With PBEsol, we obtain for trigonal Ti3Pt2NiSi3 [No. 156] a ΘD (elastic) of 418.8 K.

With r2SCAN, we obtain for a Li_Ag center in rhombohedral AgAl6 [No. 166] (substituted fraction x = 1/4) a unit-cell edge length a of 2.852 Å, a cell length c of 47.75 Å, a ⟨dNN⟩ (dopant site, 12-fold coordination) of 2.829 Å and a ΔV/V (per-atom volumes) of -0.664 %.